At the TASK level, 2H-SnS2 (space group P-3m1) (remark: doubtful) shows a harmonic mean of the directional hole effective masses of 1.670 m_e.
At the vdW-DF2 level, Al2Te3 (space group I41md) shows a harmonic mean of the directional hole effective masses of 0.448 m_e.
At the rVV10 level, C4H12Ge (space group Pnma) (on the lattice of C4H12Si) shows a harmonic mean of the directional hole effective masses of 2.194 m_e.
At the rev-vdW-DF2 level, CCl2F3I (space group Cmce) (-1.2% uniaxial strain along [001]) shows a harmonic mean of the directional hole effective masses of 1.427 m_e.
At the LDA level, CSe (space group Pnma) (remark: doubtful) shows a harmonic mean of the directional hole effective masses of 6.913 m_e.
According to r2SCAN+rVV10, C6Cl4Te6Ru2 (space group C2/m) (at 2 GPa) has a harmonic mean of the directional hole effective masses of 1.087 m_e.
According to GLLB-SC, Cd5ZnSSe5 (space group P3m1) (-3% biaxial strain in the (0001) plane, other dimensions held) has a harmonic mean of the directional hole effective masses of 0.315 m_e.
At the r²SCAN level, Mg2Cd2ZnS5 (space group Cm) (remark: doubtful) shows a harmonic mean of the directional hole effective masses of 0.565 m_e.
At the TASK level, CHBr3 (space group P63) (at 8 GPa) (remark: doubtful) shows a harmonic mean of the directional hole effective masses of 0.850 m_e.
At the r2SCAN+D4 level, Al4P3Bi (space group I-42m) (remark: doubtful) shows a harmonic mean of the directional hole effective masses of 0.300 m_e.
At the r2SCAN+D3(BJ) level, ZrP2O6H2 (space group P-3m1) (+1.6% biaxial strain in the (0001) plane) shows a harmonic mean of the directional hole effective masses of 1.874 m_e, an E(ε) − E(0) of 3.985 meV atom⁻¹ and a mean in-plane stress (negative in compression) of 3.410 GPa.
At the GGA-PBEsol level, ScAuS2 (space group R-3m) (remark: doubtful) shows a harmonic mean of the directional hole effective masses of 0.482 m_e.
At the r²SCAN level, Ba3RhC3N3 (space group P63/m) (at 4 GPa) shows a harmonic mean of the directional hole effective masses of 1.190 m_e.
According to GGA-PBEsol, Cs4Ag2PAs (space group Amm2) (+1.6% biaxial strain in the (100) plane, other dimensions held) has a harmonic mean of the directional hole effective masses of 1.026 m_e, an E(ε) − E(0) of 2.236 meV atom⁻¹ and a mean in-plane stress (negative in compression) of 0.678 GPa.
At the PBEsol+D3 level, Ga2AlP3 (space group Cm) (at 2 GPa) shows a harmonic mean of the directional hole effective masses of 0.315 m_e.
At the r²SCAN level, Bi2Te3O10 (space group C2/c) (remark: doubtful) shows a harmonic mean of the directional hole effective masses of 1.768 m_e.
According to rVV10, Kr (space group P63/mmc) has a harmonic mean of the directional hole effective masses of 1.764 m_e.
According to r²SCAN, Cu2P2O7 (space group P21/c) (remark: doubtful) has a harmonic mean of the directional hole effective masses of 2.983 m_e.
According to PBEsol+D3, Cs3SO4Br (space group P-43m) (remark: doubtful) has a harmonic mean of the directional hole effective masses of 5.624 m_e.
At the HISS level, CS2 (space group P42/mnm) (remark: doubtful) shows a harmonic mean of the directional hole effective masses of 1.068 m_e.
According to MS0, NaGaW2O8 (space group P-3m1) (remark: doubtful) has a harmonic mean of the directional hole effective masses of 2.694 m_e.
At the r2SCAN+D3(BJ) level, GaB3N4 (space group Imm2) (at 4 GPa) (remark: doubtful) shows a harmonic mean of the directional hole effective masses of 0.743 m_e.
According to HSE06+D3(BJ), C4Cl3CoO4Ge (space group R3) (at 1 GPa) (remark: doubtful) has a harmonic mean of the directional hole effective masses of 7.635 m_e.
At the LDA level, CO2-III (space group Cmce) shows a harmonic mean of the directional hole effective masses of 2.349 m_e.